Simulation summary

With LAK on r²SCAN geometries, we obtain for amorphous InGaO_x (In/Ga = 1/5) (free of defects) (remark: such values missed their lab check, which had only other elements; a learned potential made the glass) a mean size of the quadrupole coupling C_Q of ¹¹⁵In (mean over 8 quenched samples) of 216 MHz, a mean size of the quadrupole coupling C_Q of ¹¹⁵In (lowest of 8 quenched samples) of 176 MHz, a mean size of the quadrupole coupling C_Q of ¹¹⁵In (highest of 8 quenched samples) of 241 MHz and a scatter (1σ) of the mean size of the quadrupole coupling C_Q of ¹¹⁵In (over 8 quenched samples) of 22 MHz.
Calculations on an O atom (neighbours Ga at 1.88 Å (which has 5 O), In at 2.03 Å (4 O), In at 2.28 Å (6 O), In at 2.31 Å (6 O); 3.87 Å from the defect) at an O vacancy (charge +2; the missing O was bonded to 2 In and 1 Ga; nearest metals Ga at 2.0 Å, In at 2.0 Å, In at 2.5 Å, In at 3.4 Å and In at 3.4 Å) in amorphous InGaO_x (In/Ga = 2/1) with DFT-r2SCAN (remark: not checked against measurements; a learned potential made the glass; without the cell's charged background, about 0.2 eV higher per unit of positive charge; with the core hole its sign may differ) yield an initial-state O 1s binding-energy shift (relative to its element's mean in the defect-free film) of 0.41 eV and an initial-state O 1s binding-energy shift (relative to the same atom without the defect) of 0.89 eV.
With HISS, we obtain for Ti on Hf's site in HfSiO4 (I41/amd) (net spin 0 μB at charge 0 and 1 μB at charge -1) (remark: such barriers missed their lab check, and real ones can be far lower) a classical capture barrier from the configuration-coordinate curves (electron capture at charge 0) of 2.43 eV, a classical capture barrier from the configuration-coordinate curves (hole capture at charge -1) of 2.21 eV and a Marcus capture barrier (hole capture at charge -1) of 1.95 eV.
Calculations on an O atom (bonded to 3 In; 3.70 Å from the defect) at an O vacancy holding one H (charge +1; as H on metal; the missing O was bonded to 4 In; nearest metals In at 2.0 Å, In at 2.5 Å, In at 2.6 Å, In at 3.4 Å and In at 4.2 Å) in amorphous In-Ga-Zn oxide (In:Ga:Zn = 10:1:1) with DFT-r2SCAN (remark: such values missed their lab check; a learned potential made the glass) yield a quadrupole coupling C_Q of ¹⁷O of 3.35 MHz and a field-gradient asymmetry η of 0.18.
Calculations on an N dangling bond (backed by two Si and one Ga) with added H near the interface of Si3N4 on the polar faces of Al0.25Ga0.75N (1.4 Å into the amorphous Si3N4 from interface 1, the metal face, (0001), of Al0.25Ga0.75N against Si3N4) with DFT-HSE06 (remark: one site in one model; shallow levels aren't counted; a lower structure may be missing; the defect moves or rebonds away from this site; the carrier is trapped on other atoms nearby) yield a stable charge with the Fermi level at the VBM of Al0.25Ga0.75N of 2 e and a stable charge with the Fermi level at the CBM of Al0.25Ga0.75N of 0.00 e.
With r²SCAN+rVV10, we obtain for m-HfO₂ (space group P21/c) with substitutional La at 12.5% of cation sites and F at 6.25% of anion sites (0 GPa, Hf₂₈La₄O₆₀F₄ quasirandom supercell, single configuration) a mean bond length of F of 2.250 Å.
Calculations on a Nb atom occupying a Si lattice site in 4H-CSi (#186) (4H polytype, charge -1, spin 1, on the quasi-cubic site of Si, about C3v symmetry, nucleus: C with 3 Si at 1.85 Å and 1 Nb at 2.23 Å, 2.23 Å from the atom with the most spin) with r²SCAN on HSE06 geometries yield a net spin on the atom (in its Voronoi cell) of 0.045 electrons.
Calculations on WC (P-6m2) (WC-type structure, under a constant hydrostatic pressure of 4 GPa, in tension along [2-1-10], other stresses relaxed, stress and strain counted from the hydrostatic state) with DFT-r2SCAN yield a distance between the W-C neighbours that the load stretches most (at 0% tensile strain) of 2.192 Å, a distance between the W-C neighbours that the load stretches most (at 1% tensile strain) of 2.198 Å, a distance between the W-C neighbours that the load stretches most (at 2.5% tensile strain) of 2.207 Å, a distance between the W-C neighbours that the load stretches most (at 5% tensile strain) of 2.224 Å, a distance between the W-C neighbours that the load stretches most (at 7.5% tensile strain) of 2.242 Å and a distance between the W-C neighbours that the load stretches most (at 10% tensile strain) of 2.261 Å.